DFT results

When HfCl4 adsorbed on a full inhibitor layer of butylphosphonic acid (bound by BuPO3H2 + OH* → PC4H10O3* + H2O; 3.4 per nm²) on non-crystalline SiO2 with 4.1 surface OH groups per square nanometer (cell footprint 1.45 nm², gas pressure set to 10 Pa) is calculated with transition-state theory on ωB97M-V//r2SCAN+rVV10 (remark: not checked against measurements; one patch of a glass that a learned potential made; the slab has a lower form; with estimated vibrations), the log10 θeq of the intact molecule at 250 °C, neglecting reactions is 0.0.